{"formula": "BaIr2Sb2", "sg": "I4/mmm, No. 139", "xc": "GGA-PBEsol", "density [g/cm³]": 10.54, "mean distance to the nearest neighbour [Å]": 2.785, "lattice constant a [Å]": 4.211, "lattice constant c [Å]": 13.60, "mean distance from the Ir site to its 4 nearest neighbours [Å]": 2.602}
{"formula": "HfLaNbO6", "sg": "P-31c, No. 163", "case": "(0001)-plane biaxial strain: +1%, cell clamped out of plane", "xc": "HSE06 hybrid DFT", "calculated smallest direct gap [eV]": 5.346}
{"formula": "Na2Tl3Br5", "sg": "C2/m", "xc": "rev-vdW-DF2", "remark": "doubtful: it includes the strain energy of another functional's geometry", "energy of formation [eV/atom]": -1.38}
{"formula": "Ag5Ir2", "sg": "C2/m, No. 12", "xc": "r2SCAN+SOC", "energy of formation [eV/atom]": 0.33}
{"formula": "Mo5Ta", "sg": "P-3m1, No. 164", "xc": "PET-OMat-S (machine-learned potential)", "elastic constant C44 [GPa]": 116.7, "Poisson's ratio (Hill average)": 0.315, "longitudinal speed of sound in a polycrystal [km/s]": 5.764, "transverse speed of sound in a polycrystal [km/s]": 2.997, "elastic Debye temperature [K]": 395.2}
{"formula": "Mo2Pd5Ir", "sg": "Amm2", "case": "+3.38% shear strain between [100] and [001]", "xc": "AM05", "density of states within about 0.2 eV of the Fermi level [states/eV per atom]": 0.774, "energy relative to the unstrained cell [meV/atom]": 4.210, "shear stress [GPa]": 2.766}
{"formula": "ordered In0.5Ga1.5PBi", "sg": "P-4m2, No. 115", "xc": "PET-OMAD-S (machine-learned potential)", "remark": "without LO-TO splitting", "top optical phonon [cm-1]": 310}
{"formula": "Ca2CuO2F2", "sg": "I4/mmm", "xc": "DFT-LDA", "energy of formation [eV/atom]": -2.97}